Calculated properties

h-BN-like GaN with 16.7% Y substitution on the cation sublattice, layers constrained to be planar, clamped to the wurtzite phase's (0001) plane at -2% biaxial strain, one quasi-random Ga40Y8N48 cell by PBEsol (remark: not checked against measurements) → cell parameter a 3.222 angstrom, unit-cell dimension along the c axis 5.671 angstrom
splitting of Al(C2H5)3Cl* into Al(C2H5)2Cl* and C2H5* on the Al3Ta(110) surface with aluminum as the outermost layer by harmonic transition-state theory on rev-vdW-DF2 (remark: this method missed its lab check on barriers; only an estimate, as no saddle converged) → log10 of the forward rate constant in s⁻¹ at 200 °C 8.4, log10 of the forward rate constant in s⁻¹ at 300 °C 9.2, log10 of the forward rate constant in s⁻¹ at 400 °C 9.8, log₁₀(k_−1/s⁻¹), reverse step, per site with θ = 1 for each reacting adsorbate, T = 300 °C 4.1
chlorine-passivated Si(100)-2×1 surface with a single Cl on every dimer atom, surface Si atom (bonded to Cl and 2 Si, and to Cl of the adsorbate; 2.0 Å below the adsorbate-free surface's top heavy atom) beside reacted Cl2 (split into 2 × Cl (on Si)), coverage 0.85 per nm² by PBEsol ΔSCF on r²SCAN+rVV10 geometries (remark: other products may be lower) → Si 2p3/2 binding energy (referenced to the vacuum level of the adsorbate-free surface, calibrated to one measured line) 106.54 eV, silicon 2p3/2 core-electron binding energy shift (ΔCEBE) from the same level in the substrate 1.54 eV
gaseous Sn(OH)(acac), name: (acetylacetonato)(hydroxo)tin by ωB97M-V without VV10//ωB97X-D3(BJ) (remark: not checked against measurements) → α_iso (static, electronic) 16.9 Å3